Co [P6₃/mmc], H–vacancy complex, spin-polarized, FM order / PBEsol on rescaled RPBE geometries (remark: not checked against measurements) / log10 of the vacancies per host atom needed to trap half of the H (100 °C) -4.5 / log10 of the vacancies per host atom needed to trap half of the H (400 °C) -2.9 / log10 of the vacancies per host atom needed to trap half of the H (800 °C) -2.2
amorphous In-Ga-Zn oxide (In:Ga:Zn = 3:1:1), O atom (bonded to 2 Ga and 1 Zn; 3.33 Å from the defect) at an O vacancy (charge +2; the missing O was bonded to 2 In and 1 Ga; nearest metals Ga at 1.9 Å, In at 2.2 Å, In at 2.2 Å, In at 3.4 Å and In at 3.8 Å) / r2SCAN meta-GGA (remark: not checked against measurements; a learned potential made the glass; includes a lasting rearrangement of the glass; without the cell's charged background, about 0.2 eV higher per unit of positive charge; with the core hole its sign may differ) / initial-state O 1s binding-energy shift (relative to its element's mean in the defect-free film) 0.32 eV / initial-state O 1s binding-energy shift (relative to the same atom without the defect) -0.42 eV
reaction Al(dmap)I2* → AlI2* + dmap* on Al/Ni-terminated NiAl(110), dmap: 1-dimethylamino-2-propoxide / harmonic transition-state theory on optB88-vdW//rev-vdW-DF2 (remark: the same calculation in rev-vdW-DF2 missed its lab check on barriers; a bond is so stretched that an adsorbate may be little more than its pieces; the barrier may be far too high, as the path may not begin at the reactant's lowest pose; DFT didn't follow the whole path) / log10 of the forward rate constant in s⁻¹ (200 °C) 3.6 / log10 of the forward rate constant in s⁻¹ (300 °C) 5.4 / log10 of the forward rate constant in s⁻¹ (400 °C) 6.6
interstitially incorporated Mo in amorphous AlN, average of the lowest-energy sites of the cells / PBEsol on r2SCAN geometries (remark: not checked against measurements; a learned potential made the glass; charge or spin leaves the guest in some cells) / transition level above valence band (+1/0) 1.45 eV
SiHCl* → SiCl* + H* on Co/Si-terminated CoSi(100) / RPBE//rev-vdW-DF2 (remark: not checked against measurements) / reaction energy (each species adsorbed separately) 0.10 eV
gas-phase reaction SiH3Br → SiHBr + H2 / CCSD(T)//PBE0-D3(BJ) (remark: not checked against measurements) / reaction enthalpy at 298 K 192.0 kJ/mol
Mo_5 cluster on the clean GaN(10-10) surface, best structure from the search, no reaction with the substrate / rev-vdW-DF2 (remark: the same calculation in r2SCAN+rVV10 missed its lab check) / binding energy per atom against isolated adatoms (positive if bound) 1.50 eV / energy per atom relative to the bulk metal 1.92 eV / binding energy per atom against free atoms (positive if bound) 4.83 eV
(10-14) NiCl₂ surface, reaction Ni(SCH3)2* → Ni vacancy + Ni(SCH3)2(g) at a top Ni atom (originally bonded to 5 Cl), cell area 1.44 nm² / rev-vdW-DF2//r2SCAN+rVV10 (remark: not checked against measurements; another spin state is close in energy; its electronic state is in doubt) / desorption energy of the etch product 3.60 eV